Formula & Symmetry & experiment & Method & Result \\
\hline
CrBrCl & Cm & - & r2SCAN+U+rVV10 & conduction-band mass along the layers 1.6 m_0; electron DOS effective mass 5.8 m_0; CB effective density of states at 300 K 3.5e+20 cm⁻³; gap to the next-higher conduction band in the same spin channel 2.00 eV; m$_h$* 5.7 m_0; in-plane hole effective mass 4.1 m_0 \\
LaBiSb & Cmce & - & r2SCAN+rVV10 & small-sphere absorption in water over the 400–700 nm range 17 μm²/μm³; small-sphere absorption in water over the 700–1350 nm range 6.8 μm²/μm³ \\
Zn$_2$(O$_2$)F$_4$ & Cm & - & r2SCAN+rVV10 & average Bader volume of Zn 8.8 Å³; average Bader volume of O 15.0 Å³; average Bader volume of F 13.3 Å³ \\
K$_3$NpSb$_2$Se$_6$ & C2/m & - & r2SCAN+rVV10 & electron m* (∥ a) 0.47 m_0; m$_e$* along b 0.48 m_0; m$_e$* (⊥ ab) 11 m_0 \\
La$_2$PdGa$_8$ & P4/mmm & - & r²SCAN & plasma frequency ω$_p$ 4.58 eV; r.m.s. Fermi speed 6.44 ×10⁵ m/s; bulk resistivity × electron mean free path 16.4 ×10⁻¹⁶ Ω m²; smallest principal plasma frequency 3.16 eV; maximum plasma frequency 5.15 eV; ρ × λ (best axis) 13.2 ×10⁻¹⁶ Ω m² \\
Sr$_2$WN$_3$ & P$\bar{1}$ & - & HSE & theoretical bandgap 1.71 eV \\
Ba$_2$SrLaSe$_4$ & P2/m & - & r2SCAN+rVV10 & ε″ (interband, 3 eV) 0.15; ε″ (interband, 5 eV) 5.5 \\
Sc4IrAg & F-43m & - & r²SCAN & average partial charge on scandium by Bader partitioning 1.24 e; average partial charge on iridium by Bader partitioning -3.01 e; average partial charge on silver by Bader partitioning -1.73 e \\
MnRuP & Amm2 & - & r²SCAN & formation energy -0.41 eV/atom \\
PtSbS$_4$ & C2/m & - & r2SCAN+rVV10 & optical reflectivity R at 450 nm 42 %; optical reflectivity R at 550 nm 38 %; optical reflectivity R at 633 nm 34 %; optical reflectivity R at 650 nm 34 % \\
WCo$_2$ & P6$_3$/mmc & - & r2SCAN + spin-orbit coupling & magnetocrystalline anisotropy energy per unit volume -5.58 MJ/m³; MCA energy -0.64 meV per magnetic atom; spin magnetization 1.10 T \\
BaScPd$_2$Ga$_2$ & P$\bar{3}$m1 & - & r²SCAN & 5d-projected local density of states at the Fermi level per eV per barium atom 0.50; 3d-projected local density of states at the Fermi level per eV per scandium atom 0.94; 4d-projected local density of states at the Fermi level per eV per palladium atom 0.23; 4s-projected local density of states at the Fermi level per eV per gallium atom 0.031; 4p-projected local density of states at the Fermi level per eV per gallium atom 0.97 \\
Zn2OS & I-42d & - & r²SCAN & ab-plane effective electron mass 0.20 m_0; electron effective mass along the c axis 0.19 m_0 \\
Sc5Rh6Al & Immm & - & r²SCAN & CIE 1976 lightness 73; CIELAB a* 5; colour coordinate b* 15; C* value in CIELAB color space 16 \\
WFeB$_3$ & Cmcm & - & r²SCAN & plasma frequency ω$_p$ 3.92 eV; r.m.s. Fermi speed 3.82 ×10⁵ m/s; bulk resistivity × electron mean free path 13.0 ×10⁻¹⁶ Ω m²; smallest principal plasma frequency 3.26 eV; maximum plasma frequency 4.40 eV; ρ × λ (best axis) 10.6 ×10⁻¹⁶ Ω m² \\
Ba$_3$ScMo$_2$O$_9$ & Cm & - & r2SCAN+U & m*$_h$,b 0.68 m_0; effective mass of holes in the c direction 5.7 m_0 \\
MoCrCo & Imma & - & r²SCAN & formation energy 0.17 eV/atom \\
Ba$_6$Mg$_5$Zn & Cmmm & - & r²SCAN & K$_0$ 17 GPa \\
AgSiP & R3m & - & r2SCAN + spin-orbit coupling & energy separation of the spin-split valence bands 16 meV; spin splitting Δ$_{CB}$ 21 meV \\
Pt$_4$CuZn$_8$ & Pmm2 & - & r²SCAN & real part of the dielectric function at 633 nm -8.8; optical dielectric constant (imaginary part, 633 nm) 15 \\
Li$_3$PaU$_2$S$_6$ & C2/m & - & r²SCAN & average Bader volume of Li 3.9 Å³; average Bader volume of Pa 20.4 Å³; average Bader volume of U 21.0 Å³; average Bader volume of S 29.1 Å³ \\
langasite-type La$_3$Zn$_3$Ge$_2$SbO$_{14}$ & - & - & r²SCAN & number of 5p electrons per antimony atom in filled states 1.0; VBM-referenced center of mass of the occupied Sb 5p partial DOS -4.19 eV; number of 2p electrons per oxygen atom in filled states 5.0; VBM-referenced center of mass of the occupied O 2p partial DOS -2.30 eV \\
SiO$_2$ & P$\bar{1}$ & SiO2 (hexagonal, P3121): band gap 8.9 eV (direct) & HSE & theoretical bandgap 7.67 eV \\
Pt$_4$AuSe$_8$ & F$\bar{4}$3m & - & r²SCAN & CIE 1976 lightness 72; CIELAB a* -4; colour coordinate b* -4; C* value in CIELAB color space 5 \\